Within ωB97X-D3(BJ), the reactant complex of the gas-phase ligand exchange Ru(EtCp)(dmpd) + AlH3 → RuH(EtCp) + AlH2(dmpd) (singlet; dmpd: 2,4-dimethylpentadienyl) is found to have a Ru-C distance (bond that the reaction breaks) of 2.15 Å, a Ru-C Mayer bond order (bond that the reaction breaks) of 2.88, a Al-H distance (bond that the reaction breaks) of 1.61 Å, a Al-H Mayer bond order (bond that the reaction breaks) of 0.92, a Ru-H distance (bond that the reaction forms) of 3.44 Å and a Ru-H Mayer bond order (bond that the reaction forms) of 0.04.

OH⁻ attack on cluster-modeled low-k organosilicate (Si(CH₃)₃-CH₃) in water with Si-C bond rupture (extra explicit H2O: 3, etchant: 1 mol/L, pathway: direct, no adduct) was studied in ωB97M-V/C-PCM//B3LYP-D4 (remark: this method missed its lab check), where its Gibbs energy of the reactant complex relative to the separated reactants (25 °C) equals 40.2 kJ/mol, its Gibbs energy of the transition state relative to the separated reactants (Si-O forms, Si-C breaks and 2 H transfers, 25 °C) equals 172.7 kJ/mol and its Gibbs energy of the product complex relative to the separated reactants (25 °C) equals -76.3 kJ/mol.

Within r2SCAN+rVV10, HfAl₂O₅ in the amorphous state (based on 5 structures with 112 atoms each) (remark: a learned potential made the glass) is found to have a density of 5.81 g/cm³.

Within HSE, a polar-face SiO₂/4H-SiC structure with one C atom near the interface replaced by Si (5.8 Å from interface 2 toward the 4H-SiC bulk, C face (0001̄) of 4H-SiC in contact with SiO₂, Si-coordinated site, CN = 4) (remark: one site in one model) is found to have a net spin moment (charge state +2) of 0.00 μB, a length of the Si atom's shortest bond, to Si (charge state +2) of 2.177 Å and an intrinsic atomic orbital (IAO) charge of the Si atom (charge state +2) of -0.01 e.

SiClN(C(CH₃)(NCH₃))(CH₃)* → Me-amd* + SiCl* on the Si-terminated NiSi₂(111) surface (Me-amd: N,N'-dimethylacetamidinate) was studied in harmonic transition-state theory on r2SCAN+rVV10//rev-vdW-DF2 (remark: the same calculation in rev-vdW-DF2 missed its lab check on barriers), where its log10 of the forward rate constant in s⁻¹ (200 °C) equals 2.5, its log10 of the forward rate constant in s⁻¹ (300 °C) equals 4.4, its log10 of the forward rate constant in s⁻¹ (400 °C) equals 5.7 and its log10 of the backward rate constant in s⁻¹ (300 °C, per site at unit coverages) equals 5.9.

N_O in amorphous Ga-Zn oxide (Ga:Zn = 5:1) (O site, d(Ga–O) = 1.83, 1.84, 1.92 Å in the defect-free cell, EF = E_CBM, chemical potentials from ½N₂ and ½O₂) was studied in r²SCAN (remark: a learned potential made the glass; not checked against measurements, and a related check on crystals missed; one site in one model), where its formation energy (charge +1) equals 6.53 eV and its formation energy (charge -1) equals 3.07 eV.

rutile TiO₂ with 1 Ti replaced by Zr in a supercell of 8 formula units ((110) film coherently strained to IrO₂, space group P1, ideal rutile axes with a ≤ b) was studied in r2SCAN+rVV10 (remark: not checked against measurements; for one orientation of the dopants; the cell is polar, so this may be a frozen ferroelectric's response; undoped rutile TiO2 comes out much too soft; includes local shifts around the defects), where its ionic polarization from formal charges equals 23.0 μC/cm².

Within r2SCAN+rVV10, an unsupported (001) nanosheet comprising 6 cationic layers of orthorhombic Pca21-Hf₀.₅Zr₀.₅O₂ (polar axis c, Hf and Zr in alternate planes, at +3% biaxial strain, with 1 × (OH⁻ added on the positive face and H⁺ added on the negative face) per 28 Å² cell) (remark: not checked against measurements) is found to have an in-plane stress along the cell's 5.19 Å edge (of the equally strained bulk crystal, positive if tensile) of 12.70 GPa, an in-plane stress perpendicular to the cell's 5.19 Å edge (of the equally strained bulk crystal, positive if tensile) of 10.90 GPa and an in-plane shear stress magnitude along the cell's 5.19 Å edge (of the equally strained bulk crystal) of 0.05 GPa.

Within LAK on r2SCAN geometries, a Zn atom (bonded to 4 O; 2.76 Å from the defect) at interstitial H (charge -1; as H on metal; nearest metals Zn at 1.6 Å, Zn at 1.7 Å, Ga at 2.3 Å, Zn at 2.8 Å and In at 3.1 Å) in amorphous oxide with a metal composition of In:Ga:Zn = 1:3:6 (remark: such values missed their lab check; a learned potential made the glass; usually not the lowest form at this charge) is found to have a quadrupole coupling C_Q of ⁶⁷Zn of 24.6 MHz.

Within r2SCAN+rVV10, the Ru(0001) surface carrying 7.9 adsorbed sulfur atoms per nm², with no termination before adsorption (periodic surface cell, 0.76 nm² in area) (remark: this method missed its lab check on level shifts) is found to have a work function of 5.16 eV and a change in work function from the unmodified surface of 0.09 eV.

aqueous-phase Si–Cl bond breaking by F⁻ attack on a Si(SiH₃)₃–Cl cluster representing silicon after halogen etching (no further explicit waters, etchant at 1 mol/L, direct path with no adduct) was studied in LC-ωPBE-D3(BJ)/SMD//B3LYP-D4 (remark: this method missed its lab check; rough, as its top isn't a saddle; with so few waters the separated reactants lie too high, so the etchant seems too reactive), where its Gibbs energy barrier at 25 °C (largest rise from the reactants or any minimum reached first) equals 25.2 kJ/mol and its log10 of the Eyring rate per bond in s⁻¹ (25 °C, 1 mol/L of etchant) equals 8.4.

Within r2SCAN+rVV10, the reaction HfCp(NMe2)3 → C11H22HfN3* + H* (by C-H scission; HfCp(NMe2)3 = (cyclopentadienyl)tris(dimethylamido)hafnium) at a full inhibitor layer of hexanethiol (bound by HexSH → C6H13S* + ½ H2; 6.1 per nm²) on bare W(110) (1.48 nm² cell) (remark: not checked against measurements; from a constrained structure, not a true saddle; other bonds change too; the inhibitors move aside, over an unknown barrier) is found to have a transition-state energy (relative to the separated reactants) of 10.93 eV, an activation barrier (from the adsorbed state) of 11.37 eV and a shift of the transition-state energy by the inhibitor (inhibited less uninhibited surface, each at its best site) of 14.14 eV.

Within r²SCAN, the C54 TiSi2(001) / 4 atomic planes of W2N (fcc metal with ordered N in half of its octahedral holes)(001) / C54 TiSi2(001) junction (listed from the bottom up, matched at 7:8:7 surface cells, strained by up to 2.5%, each crystal's close-packed rows turned from the last one's by 14° then 14°, with a the shortest axis and c the longest) (remark: an idealized interface; a layer is distorted or partly rebuilt) is found to have a net Bader charge per area of the lower TiSi2 of 1.2 e/nm², a net Bader charge per area of the W2N of -2.3 e/nm² and a net Bader charge per area of the upper TiSi2 of 1.2 e/nm².

missing O atom with 2 H atoms added, near the boundary of amorphous Al₂O₃ on amorphous InGaZn₄O₇ (within non-crystalline Al₂O₃, 0.4 Å from interface no. 2) was studied in HISS (remark: one site in one model; a nearby site is lower; a lower state of another sort isn't counted; includes a wider rearrangement of the stack; an unsure charge correction; a lower structure may be missing; the passivant doesn't stay bonded at the defect; not checked against measurements), where its binding energy (positive if bound) relative to 2 free H atoms (Fermi level at the VBM of amorphous InGaZn4O7) equals 11.17 eV and its binding energy (positive if bound) relative to 2 free H atoms (Fermi level at mid-gap of amorphous InGaZn4O7) equals 7.78 eV.

the gas-phase ligand exchange CuCl + SiH(CH3)3 → CuH + SiCl(CH3)3 was studied in ωB97M-V//ωB97X-D3(BJ) (remark: not checked against measurements), where its reaction enthalpy at 298 K equals 4.4 kJ/mol, its Gibbs energy of reaction at 100 °C and 1 bar equals 8.2 kJ/mol, its Gibbs energy of reaction at 200 °C and 1 bar equals 9.1 kJ/mol, its Gibbs energy of reaction at 300 °C and 1 bar equals 9.8 kJ/mol and its Gibbs energy of reaction at 400 °C and 1 bar equals 10.5 kJ/mol.

An O atom (neighbours Ga at 1.81 Å (which has 4 O), Zn at 1.89 Å (4 O), Zn at 1.93 Å (4 O)) in amorphous InGaZnO₄ with a low mass density of 4.75 g cm⁻³ (quenched, defect-free, sample ID 8) was studied in r²SCAN (remark: not checked against measurements; a learned potential made the glass), where its initial-state O 1s binding-energy shift (relative to its element's mean in the defect-free film) equals -0.69 eV.

dissociative electron capture by gaseous ZrOF to give ZrO⁻ and atomic fluorine was studied in PBE0-D3(BJ)//ωB97X-D3(BJ) (remark: not checked against measurements), where its thermochemical threshold energy at 0 K equals 5.14 eV.

Within HISS, F on O's site in amorphous In-Ga-Zn oxide (In:Ga:Zn = 3:2:1) (at an O site originally bonded to Ga at 2.00 Å, In at 2.15 Å, In at 2.17 Å, In at 2.23 Å) (remark: a learned potential made the glass; not checked against measurements; one site in one model; includes a lasting rearrangement of the glass) is found to have a transition level below conduction band (+1/-1) of -0.44 eV.

loss of F⁺ from gas-phase CHFI⁺ leaving neutral CHI was studied in ωB97M-V//ωB97X-D3(BJ) (remark: not checked against measurements; a ground state's spin is unsure), where its dissociation energy at 0 K equals 14.21 eV.

gaseous ScOCl (name: chlorooxoscandium) was studied in ωB97M-V//ωB97X-D3(BJ), where its O 2p share of the orbital emptied by vertical ionization equals 68 %, its Cl 3p share of the orbital emptied by vertical ionization equals 19 %, its Sc 3d share of the orbital emptied by vertical ionization equals 4 %, its share of the orbital emptied by vertical ionization that lies outside the free atoms' occupied shells equals 5 % and its root-mean-square radius of the orbital emptied by vertical ionization equals 1.7 Å.

the reaction of HBr with GeH₂(OH)–SGeH₃ (model compound for GeS₂) that cleaves the Ge–S linkage in aqueous solution (reactants plus 3 explicit H2O, preformed etchant complex conc. 1 M, direct non-adduct route) was studied in ωB97M-V/SMD//B3LYP-D4 (remark: this method missed its lab check), where its Gibbs energy of the reactant complex relative to the separated reactants (25 °C) equals 12.4 kJ/mol, its Gibbs energy of the transition state relative to the separated reactants (Ge-Br forms, Ge-S breaks and H transfer, 25 °C) equals 73.6 kJ/mol and its Gibbs energy of the product complex relative to the separated reactants (25 °C) equals 34.1 kJ/mol.

Within PBEsol ΔSCF on r2SCAN geometries, a Hf atom (bonded to 5 O at 2.05 to 2.20 Å and 1 W at 2.83 Å; 2.6 Å into the amorphous HfO2 from the electrode's outer plane) in a stack of W/a-HfO₂/W junction with (110)-oriented electrodes (remark: atoms' shifts narrowly missed their lab check; one small model of the interface; the stack has a lower, rebuilt form; a final state screened by an electron from the metal, up to 1 eV under the poorly screened one; the oxide's binding energies are probably too high) is found to have a difference of the Hf 4f binding energy from that of gaseous HfF4 (the solid's counted from the Fermi level, and the gas's from the vacuum level) of -9.34 eV.

Within HSE, a Ge-on-N substitution (Ge(N)) in gallium(III) nitride (GaN) (net spin moment: 3 μB for charge +2, 2 μB for charge +1, metastable defect configuration for charge +1) (remark: the carrier changes its orbital on the way; from an extrapolated curve; such barriers missed their lab check, and real ones can be far lower) is found to have a classical capture barrier from the configuration-coordinate curves (electron capture at charge +2) of 1.21 eV.

Within B3LYP-D4/C-PCM, the fourth transition state in the aqueous cleavage of the Si-Ge bond of SiH2F-GeH3 (a cluster model of SiGe) by F⁻ (3 further explicit waters, etchant at 1 mol/L, associative path; at this point: H transfer) is found to have a Si-Ge distance (bond to the leaving group) of 4.248 Å and a magnitude of the imaginary frequency of 1233 cm-1.

Within r²SCAN, Al on C's site in 4H-SiC (P63mc) (on the 2b site with 4 Si neighbours at a mean 1.88 Å) (remark: the spin is unsure; this charge state isn't settled) is found to have a local moment on the Al atom (charge +4, in its PAW sphere) of 0.02 μB.

the gas-phase ion-pair formation e⁻ + RuMeCl2 → RuMeCl⁺ + Cl⁻ + e⁻ was studied in B2GP-PLYP-D3(BJ)//ωB97X-D3(BJ) (remark: not checked against measurements), where its thermochemical threshold energy at 0 K equals 8.29 eV.

gaseous Zn(SiH3)2 was studied in PBE0-D3(BJ), where its Zn-Si distance (centre to ligand) equals 2.372 Å, its intrinsic atomic orbital charge on the central Zn equals 0.96 e and its Bader charge on the central Zn equals 0.30 e.

Within RPBE-D3//r2SCAN+rVV10, Sn(NEtMe)4 adsorbed on hydroxylated α-Al2O3(0001), with 15.3 bridging OH per nm² (not dissociated, surface concentration 0.73E14 cm-2) (remark: not checked against measurements) is found to have an adsorption energy (negative if bound) of -1.16 eV.

interstitial O at the asymmetric 52.2° grain boundary (3 -4 0)/(2 -11 10) (Σ75) in fcc Rh (site ranked 84 of 164 from the most stable by a learned potential, 0.92 solute atoms per nm²) was studied in r²SCAN, where its shortest O-Rh distance equals 1.94 Å, its Bader charge of the O solute equals -0.88 e and its Voronoi volume of the O solute equals 10.9 Å³.

gaseous RuHCl2 (name: dichlorohydridoruthenium) was studied in binary-encounter-Bethe (BEB) theory on Hartree-Fock orbitals with an ωB97M-V threshold (remark: not checked against measurements; Hartree-Fock's electronic state may differ from DFT's), where its peak total electron-impact ionization cross section equals 11.1 Å² and its electron energy at the peak of the ionization cross section equals 73 eV.

Si₃H₈(a) + I(a) → SiH₃SiH₂SiH₂(a) + HI(a) on Mo₃Si(110) (Si-terminated) was studied in r2SCAN+rVV10//rev-vdW-DF2 (remark: the same calculation in rev-vdW-DF2 missed its lab check), where its activation barrier from the separately adsorbed reactants equals 1.19 eV.

Within B2GP-PLYP-D3(BJ)//ωB97X-D3(BJ), gaseous GeMe3(StBu) (name: (tert-butanethiolato)trimethylgermane) (remark: not checked against measurements; the ion is at best metastable) is found to have an adiabatic electron affinity of -0.67 eV and an anion vertical detachment energy of 1.08 eV.